Simulation summary

(0001)-oriented β-Si3N4 with 6.0 NH2 and 6.0 NH surface species per nm², band of the twist of NH2 bonded to Hf and Si (mixed with the rock of NH2 bonded to Hf and Si; the lower in wavenumber of 2 such; one mode per cell) at the reacting site after the step N-HfCl3* + NH3 → N-HfCl2(NH2)* + HCl (earlier: HfCl4 binds at N-H and loses Cl as HCl), simulation cell of 1.5 nm²
functional: PBEsol
remark: not checked against measurements; the product may have lower forms; rough, from few k-points
IIR per cell (in-plane, x + y): 35 km/mol